DFT results

Task: estimate the GGA-PBEsol result for WVN2 [Amm2, No. 38] (+3% [001] uniaxial strain).
Answer: longest distance from N to its first shell of neighbours 2.168 Å and mean transverse strain -0.554 %

Q: What does GGA-PBEsol give for Ta3CN2 [Amm2, No. 38] (+1.5% biaxial strain parallel to (010))?
A: The longest distance from N to its first shell of neighbours is 2.194 Å and the strain normal to the (010) plane is -1.011 %.